Computed values

An O atom (bonded to 1 Ga and 2 Zn at 1.81 to 1.96 Å) in amorphous Ga-Zn mixed oxide with a molar Ga-to-Zn ratio of 1:1 (melt-quench model no. 5, without defects) was studied in HSE06 on r2SCAN geometries (remark: such values missed their lab check; a learned potential made the glass), where its oxygen-17 quadrupolar coupling C_Q equals 4.42 MHz. Ti on Hf's site in HfO2 (Pca21) (charge +1, spin 1/2, about C1 symmetry, nucleus: Ti with 7 O at 1.89 to 2.26 Å, part of the defect, 2.14 Å from the atom with the most spin) was studied in DFT-HSE06 (remark: transition-metal guests' couplings missed their lab check; a lower, rearranged state exists; the electron may be partly the host's own; the orbital term is left out, and may be large), where its axial component of the ⁴⁷Ti hyperfine tensor, (A∥ − a_iso)/2 equals -0.27 MHz. Within TASK on r2SCAN geometries, AlAs (F-43m) with Ge on 6.25% of the Al sites (1.4×10²¹ cm⁻³) (periodic array of neutral dopants, at the undoped r2SCAN lattice, no spin-orbit coupling) (remark: not checked against measurements) is found to have a doped-to-undoped conduction band velocity ratio at the filling level for one electron per dopant, corrected for supercell band folding of 0.99, a spectral weight of the unfolded conduction band at the hypothetical E_F for n = N_dopant of 86 %, a Ge character of the conduction band at the Fermi level corresponding to one electron per dopant of 14 % and a contribution of the replaced host atom to the conduction band before doping, at the Fermi level for one electron per dopant of 3.8 %. interstitial H in amorphous In-Ga-O with an In/Ga atomic ratio of 3/1 (simulation cell of 180 atoms, sample ID 4, Fermi level at the conduction band bottom, energies vs. ½H₂) was studied in HISS (remark: a learned potential made the glass; not checked against measurements; includes a lasting rearrangement of the glass), where its formation energy of the charge -1 defect at its most stable site as an OH group with two electrons trapped alongside equals 0.23 eV. a 6L WSe₂ stack with AbA BcB CaC BcB CaC BcB stacking (stacking written from the bottom layer up, anion sites capitalized) was studied in rev-vdW-DF2 (remark: not checked against measurements; sensitive to the choice of valence shells), where its E_b per interface equals 22.50 meV Å⁻². Sb on N's site in wurtzite AlN (P63mc) (charge +1, spin 1/2, about C3v symmetry, nucleus: Al with 3 N at 1.86 to 1.87 Å and 1 Sb at 2.39 Å, 2.39 Å from the atom with the most spin, mean of 3 alike) was studied in DD-PBE0 on HSE06 geometries (remark: the isotropic part lacks core polarization), where its a_iso(²⁷Al) equals -7.00 MHz and its axial part b of the aluminum-27 hyperfine interaction (A∥ = A_iso + 2b) equals 1.92 MHz. An In atom (with a share of the trapped electrons; neighbours O at 2.07, 2.14 and 2.18 Å; nearest metal In at 2.84 Å; 3.03 Å from the defect) at interstitial H (charge -1; as a hydroxyl; nearest metals Ga at 2.3 Å, Ga at 2.3 Å, Zn at 2.8 Å, Zn at 3.0 Å and In at 3.0 Å) in amorphous 1:2:1 indium-gallium-zinc oxide was studied in LAK on r2SCAN geometries (remark: such values missed their lab check, which had only other elements; a learned potential made the glass; metals trap two of the electrons, and in HSE06 such forms are almost never as stable as charge +1; includes a lasting rearrangement of the glass), where its nuclear quadrupole interaction constant C_Q(¹¹⁵In) equals -348 MHz and its asymmetry parameter η of the electric field gradient tensor equals 0.27. cubic (zinc blende) Al₀.₇₅Sc₀.₂₅N with compensating V_cation and V_N at 2.08% and 2.08% of their respective sublattices (stress-free, Al₃₅Sc₁₂N₄₇ SQS supercell, one configuration) was studied in r2SCAN+rVV10, where its unit-cell parameter a equals 4.491 Å. Within optB88-vdW//rev-vdW-DF2, the reaction NH3* → NH2* + H* on Mo(110) precovered with 2.3 acac per nm² (1.75 nm² cell, acac: acetylacetonate) (remark: the same calculation in rev-vdW-DF2 missed its lab check on clean surfaces' barriers; the layer rearranges into a lower form than its reference; the layer has a lower arrangement that the search missed) is found to have a transition-state energy relative to the separately adsorbed products of 1.54 eV. Within DFT (LDA), antipolar orthorhombic (Pbca) HfO2 with N on 3.12% of the anion sites and F on 3.12% of the anion sites (stress-free, Hf32O60N2F2 cell) (remark: not checked against measurements) is found to have a smallest of the three pseudocubic lattice parameters of 4.958 Å, a length of the middle pseudocubic axis of 5.018 Å and a longest edge of the pseudocubic cell of 5.176 Å. Within HSE06 on r2SCAN geometries, an In atom (bonded to 6 O at 2.04 to 2.53 Å) in amorphous In2O3 (defect-free, quenched sample 6) (remark: such values missed their lab check, which had only other elements; a learned potential made the glass; the sign means little, as η is near 1) is found to have a nuclear quadrupole interaction constant C_Q(¹¹⁵In) of 218 MHz. An O atom (neighbours Ga at 1.84 Å (which has 4 O), Zn at 1.90 Å (4 O), Ga at 1.97 Å (5 O)) in amorphous 2:1:3 indium-gallium-zinc oxide (sample 5, generated by quenching, no defect introduced, smeared by 1 eV, energy axis anchored to the peak position measured for ZnO) was studied in r2SCAN with half a core hole (remark: not checked against measurements; a learned potential made the glass), where its oxygen K-edge photoabsorption cross section at peak 1 of 3 equals 1.05 Mb, its O K-edge XAS peak cross-section (peak 2 of 3) equals 0.87 Mb and its O K-edge XAS peak height (absolute cross section, 3rd of 3 peaks) equals 0.55 Mb. A surface O atom (bonded to Ti; accepting an H bond from N, accepting 2 H bonds from O; 0.2 Å below the adsorbate-free surface's top heavy atom) beside reacted SiMe3(NEt2) (turned into C7H20NSi (with H from the slab, with no bond to the surface)) on anatase TiO₂(001) hydroxylated to 4.7 terminal OH groups/nm² (θ = 0.78 nm⁻²) was studied in r2SCAN on r2SCAN+rVV10 geometries (remark: the real surface's full reconstruction is left out; other products may be lower), where its ground-state Bader charge of O equals -1.11 e and its Q_Bader of O (final state, incl. core-hole charge) equals -0.70 e. an additional He atom in a-Ti₃₅Si₂₂N₄₃ (in one cell, at the most stable site, with nearby atoms N 2.47, Ti 2.49, N 2.58, N 2.60, N 2.66, Si 2.69, Si 2.75, N 2.76, N 2.76, Si 2.78, Ti 2.90, Ti 2.97, Ti 3.10, Ti 3.14 Å away, without zero-point energy) was studied in RPBE on rescaled r2SCAN geometries (remark: not checked against measurements; a learned potential made the glass), where its solution energy at the most stable site per atom, from He gas equals 0.69 eV. the reaction AlH3(N(CH3)3)* → AlH3* + N(CH3)3* on Al-terminated Al3Ta(110) precovered with 7.2 CH3 per nm² (slab area 1.4 × 10⁻¹⁴ cm² per cell) was studied in r2SCAN+rVV10//rev-vdW-DF2 (remark: the same calculation in rev-vdW-DF2 missed its lab check on clean surfaces' barriers; the layer rearranges into a lower form than its reference; only an estimate, as no saddle converged), where its E_TS relative to the gas-phase reactant equals -0.29 eV and its transition-state destabilisation relative to the clean surface, both energies referenced to the gas (positive = less stable) equals 0.84 eV. Within ωB97X-D3(BJ), the saddle point for the gas-phase MoO₂F₂ + SiH₂I₂ → MoO₂FI + SiH₂FI ligand-exchange reaction (on the singlet surface) is found to have a length of the developing silicon–fluorine bond of 1.78 Å and a Mayer bond order of the forming Si-F bond of 0.63. The As–Fe complex (As_N–Fe_Ga) in GaN (charge +2, spin 5/2, about Cs symmetry, nucleus: Ga with 4 N at 1.91 to 1.98 Å, 2.78 Å from the atom with the most spin) was studied in DFT-HSE06 (remark: a state with opposed spins is lower; not HSE06's ground state; the isotropic part lacks core polarization), where its smallest-magnitude principal value of the ⁶⁹Ga hyperfine tensor equals 3.41 MHz, its middle principal value of A(⁶⁹Ga) by magnitude equals 3.86 MHz and its largest-magnitude principal value of the ⁶⁹Ga hyperfine tensor equals 5.42 MHz. Within PW6B95-D3(BJ)//ωB97X-D3(BJ), the gas-phase protolysis MoH(CH3O)Cp2 + CH3OH → Mo(CH3O)2Cp2 + H2 (remark: the same calculation in ωB97M-V missed its lab check on transition metals' reaction enthalpies) is found to have a ΔH of reaction at 298 K of 12.2 kJ/mol. Si-H bond oxidation by H₂O₂ in aqueous solution (Si cluster model Si(SiH₃)₃-H) (oxidation in a single elementary step, 1 molar etchant, 6 more waters included explicitly) was studied in ωB97M-V/C-PCM//B3LYP-D4 (remark: this method missed its lab check), where its ΔG(separated reactants → reactant complex) at 25 °C equals 38.2 kJ/mol, its free-energy barrier from the separated reactants for formation of the Si–O and H–O bonds with cleavage of the Si–H and O–O bonds at 25 °C equals 152.0 kJ/mol and its Gibbs free energy change from the separated reactants to the product complex at 25 °C equals -372.4 kJ/mol. Within DFT-PBEsol, the band of the torsion of CH3 bonded to C (2 modes per cell) at the reacting site after the step Si-H* + Mo(NtBu)2(NMe2)2 → Si-Mo(NtBu)2(NMe2)* + HNMe2 on dimerized Si(100) slab (2×1 reconstruction, one terminal H per dimer atom) (computational cell 1.2 nm² in area) (remark: the product may have lower forms) is found to have a harmonic freq. (intensity-weighted avg.) of 269 cm-1. An O atom (neighbours Zn at 1.85 Å (which has 3 O), Zn at 1.93 Å (4 O), In at 2.04 Å (4 O); 2.91 Å from the defect) at an O vacancy (charge 0; the missing O was bonded to 1 In and 1 Ga; nearest metals In at 1.6 Å, Ga at 1.6 Å, In at 3.2 Å, Zn at 3.6 Å and Ga at 3.8 Å) in low-density amorphous InGaZnO₄ (4.75 g/cm³) (1 eV broadening, energies calibrated against the measured ZnO peak) was studied in r2SCAN with half a core hole (remark: such values missed their lab check; a learned potential made the glass), where its oxygen K-edge XAS onset (0.25 Mb cross-section threshold) equals 531.82 eV, its center of gravity of the O K-edge absorption from 528 to 548 eV equals 538.59 eV, its energy position of peak 1 of 3 in the O K-edge X-ray absorption near-edge structure equals 534.4 eV, its energy of the 2nd of 3 peaks in the O K-edge XANES equals 537.2 eV and its O K-edge photoabsorption peak location (no. 3 of 3) equals 543.5 eV. Within DD-RSH-CAM, a Li atom occupying an Al lattice site (Li_Al) in rhombohedral LaAlO₃ is found to have a d_NN(Li–O) at q = +2 of 1.79 Å, a Δr(Li) from the lattice site, q = +2 of 0.32 Å, a d_NN(Li–O) at q = 0 of 1.84 Å, a Δr(Li) from the lattice site, q = 0 of 0.25 Å, a d_NN(Li–O) at q = -2 of 2.02 Å and a Δr(Li) from the lattice site, q = -2 of 0.00 Å. Within ωB97M-V/SMD//B3LYP-D4, the aqueous cleavage of the Si-N bond of SiCl(OH)2-NHSiH3 (a cluster model of nitride with leftover Cl) by HF with HCl (associative reaction path, 1 M etchant as a preformed complex, 3 added explicit waters) (remark: this method missed its lab check) is found to have an E_elec(RC) rel. to isolated reactants of -49.2 kJ/mol, an electronic energy of the first transition state (Si-F bond formation) relative to the separated reactants of -36.1 kJ/mol, a relative electronic energy of the adduct intermediate (separated reactants set to zero) of -113.3 kJ/mol, an electronic energy ΔE of the second TS (rupture of the Si–N bond) measured from the separated reactants of -82.4 kJ/mol and a ΔE_elec of the product complex vs. separated reactants of -138.1 kJ/mol. Within PBEsol on rescaled r2SCAN geometries, Brᵢ diffusion in WC (P6̄m2, No. 187) (in its equilibrium configuration Br kicks out a host C atom and occupies its site) (remark: not checked against measurements; the small cell strains the interstitial, raising its energy; the small cell strains the saddle, raising its energy; a lower path may have been missed) is found to have a classical (001) in-plane migration barrier (no ZPE) of 5.97 eV and a diffusion barrier in the (001) plane with r2SCAN zero-point correction of 5.96 eV. F on O's site next to interstitial H in HfZrO4 (Pc) (on the O site with 1 Hf + 2 Zr neighbours at a mean 2.11 Å, net spin 0 μB at charge +2 and 1 μB at charge +1) was studied in DFT-HSE06 (remark: one charge is never the lowest (negative U); the pair isn't bound at some charges; from an extrapolated curve; such barriers missed their lab check, and real ones can be far lower), where its classical electron capture barrier at charge +2 from the configuration coordinate diagram equals 0.03 eV and its electron capture barrier from Marcus theory (initial charge state +2) equals 0.05 eV. A Zn atom (bonded to 4 O; 3.74 Å from the defect) at an O vacancy with one H 3.9 Å away (charge -1; as H on metal; the missing O was bonded to 1 Ga and 3 Zn; the metals nearest to the vacant site are Zn at 1.5 Å, Zn at 1.6 Å, Zn at 1.8 Å, Zn at 2.0 Å and Zn at 3.3 Å) in amorphous Ga-Zn mixed oxide with a molar Ga-to-Zn ratio of 1:2 was studied in HSE06 on r2SCAN geometries (remark: such values missed their lab check; a learned potential made the glass; metals trap two of the electrons, and in HSE06 such forms are almost never as stable as charge +1), where its C_Q(⁶⁷Zn) equals -21.7 MHz. The etch step (*O)SiF2(CH3) + HF(g) + NH3(g) → *OH + NH3(g) + SiF3(CH3)(g) (HF breaking the last Si-O back bond, with NH3 as the proton's relay) on low-cristobalite SiO₂(101) carrying 4.9 single silanol (≡Si–OH) sites per nm² (simulation box with 1.63 nm² in-plane area) was studied in HSE06-D3(BJ)//r2SCAN+rVV10 (remark: not checked against measurements; a proton is already shared or passed in the adsorbed state), where its combined adsorption energy E_ads of both molecules in the pre-reaction complex (negative if favourable) equals -1.70 eV. a short-circuited TiN(111)/Hf₀.₅Zr₀.₅O₂(001)/TiN(111) capacitor with a polar Pca2_1 film and Ti-terminated electrodes (8 cation planes thick, ordered alloy, rock-salt TiN strained to fit the film, abrupt single-domain model, polarization counted from cubic fluorite, with 1/2 O removed and 1/2 F added for each outermost cation at its top interface, polarized toward the top interface, at the interface that the polarization points away from) was studied in r2SCAN+rVV10 (remark: not checked against measurements), where its Hf(film)–Ti(electrode) contacts per unit interface area equals 12.6 per nm², its shortest Hf(film)–Ti(electrode) distance equals 2.94 Å and its interatomic distance averaged over Hf(film)···Ti(electrode) contacts equals 3.40 Å. an orthorhombic (Pca2_1) ZrO₂(001) ferroelectric capacitor with W(110) electrodes at zero bias (8 cation planes thick, bcc W strained to fit the film, abrupt single-domain model, polarization counted from cubic fluorite, polarized from bottom to top, with one O moved from the film's outermost layer into the electrode at the bottom interface, one per 80 Å², neutral cell) was studied in r2SCAN+rVV10 (remark: not checked against measurements), where its net electrons gained by the bottom electrode's host atoms from the defect (QTAIM) equals -0.06, its electrons transferred from defect to top-electrode atoms (Bader) equals -0.06, its Q_Bader (moved O) equals -1.18 e and its insertion depth of the moved O relative to the first metal plane of the electrode equals 0.63 Å. gaseous AlFBr (name: bromofluoroaluminium) was studied in binary-encounter-Bethe (BEB) theory on G0W0 levels//ωB97X-D3(BJ) (remark: not checked against measurements), where its 10 eV total electron ionisation (EI) cross-section equals 0.0937 Å², its 12 eV total electron ionisation (EI) cross-section equals 0.464 Å², its 15 eV total electron ionisation (EI) cross-section equals 1.63 Å², its 20 eV total electron ionisation (EI) cross-section equals 3.63 Å², its 30 eV total electron ionisation (EI) cross-section equals 6.11 Å² and its 50 eV total electron ionisation (EI) cross-section equals 7.88 Å². Within r2SCAN-D4/SMD//B3LYP-D4 with no outer waters and a literature proton hydration energy, the dissociation of [Hg(C₂HO₄)(H₂O)₅]⁺ into [Hg(C₂O₄)(H₂O)₃], 2 H₂O and H⁺ in aqueous solution (ligand, in any protonation state: oxalate) (remark: the same calculation in ωB97M-V/SMD missed its lab check; the method's mean absolute error on like measurements is 4.0 log units) is found to have a −log₁₀ K_a (T = 25 °C) of -0.4. Within rev-vdW-DF2, Cl loss from SiCl₄* to give SiCl₃* and Cl* on the Si-terminated (111) facet of NiSi₂ already carrying 15.6 Ni adatoms per nm² (slab area 1.15 × 10⁻¹⁴ cm² per cell) (remark: DFT didn't follow the whole path) is found to have a Cl-Si bond length in the transition state (breaking bond) of 2.69 Å, an abs(ν_imag) at the TS, rigid slab of 49 cm-1, a q_ads(TS), net Bader charge of -0.88 e and a zero-point vibrational energy correction to the forward reaction barrier of -0.04 eV.